Simulation summary

r2SCAN+rVV10 predicts that a vacuum-separated ZrO2 (-111) slab containing 6 cation layers and constructed from the monoclinic structure (space group P21/c) (bare, defects per 44 Å²: 2 In on Zr and 1 V_O, dopant position: middle layers) (remark: not checked against measurements) has an In solution energy with bixbyite In2O3 as the In source and monoclinic ZrO2 as the sink of 1.045 eV per In and an unsigned change in vacuum-level step relative to the undoped film of 0.12 eV.

r2SCAN+rVV10 predicts that a free-standing (10-10) film of 6 cation layers cut from wurtzite (P63mc) AlN (3×2 cell, bare, doped with 1 In for Al per 92 Å² cell, dopants in the outermost cation layer) (remark: not checked against measurements) has a solution energy (taking up wurtzite InN and giving off wurtzite AlN) of -0.109 eV per In and a vacuum-level step change ΔΔE_vac (doped minus undoped, dopant side minus opposite side) of -0.17 eV.